the transition state in the aqueous cleavage of the Zr-O bond of Zr(OH)3-OZr(OH)3 (a cluster model of ZrO2) by water, no further explicit waters, etchant at 1 mol/L, hydrolysis; at this point: Zr-O breaks by B3LYP-D4/C-PCM → internuclear distance of the scissile Zr–O bond to the leaving group 2.902 Å, magnitude of the imaginary frequency ν‡ 141 cm⁻¹